According to r2SCAN+rVV10, a freestanding anatase (I41/amd) TiO<sub>2</sub> (101) slab with 6 cation layers (dopants in the second cation layer: 1 Hf for Ti in a bare 2×1 cell of 39 Å²) (remark: not checked against measurements) has a mean bond-vector displacement upon doping in cation plane 1 from the face nearest the dopants of 0.02 Å, a mean bond-vector displacement upon doping in cation plane 2 from the face nearest the dopants of 0.08 Å, a mean bond-vector displacement upon doping in cation plane 3 from the face nearest the dopants of 0.04 Å, a mean bond-vector displacement upon doping in cation plane 4 from the face nearest the dopants of 0.02 Å, a mean bond-vector displacement upon doping in cation plane 5 from the face nearest the dopants of 0.01 Å and a mean bond-vector displacement upon doping in cation plane 6 from the face nearest the dopants of 0.00 Å. At the r2SCAN+rVV10 level, a freestanding anatase (I41/amd) TiO<sub>2</sub> (101) slab with 6 cation layers (bare 2×1 supercell of 39 Å² with 1 Ce substituting for Ti, dopants at mid-film) (remark: not checked against measurements) shows an average change in bond vectors upon doping, cation layer 1 counted inward from the surface, mean over both sides of 0.01 Å, an average change in bond vectors upon doping, cation layer 2 counted inward from the surface, mean over both sides of 0.04 Å and an average change in bond vectors upon doping, cation layer 3 counted inward from the surface, mean over both sides of 0.15 Å. At the r2SCAN+rVV10 level, a free-standing (010) film of 6 cation layers cut from polar orthorhombic (Pca21) ZrO2 (polar axis c, 2×1 cell, bare, doped with 2 Al for Zr and 1 O vacancy per 54 Å² cell, dopants in the middle layers) (remark: not checked against measurements; the doped film is only metastable) shows an average change in bond vectors upon doping, cation layer 1 counted inward from the surface, mean over both sides of 0.20 Å, an average change in bond vectors upon doping, cation layer 2 counted inward from the surface, mean over both sides of 0.45 Å and an average change in bond vectors upon doping, cation layer 3 counted inward from the surface, mean over both sides of 0.56 Å.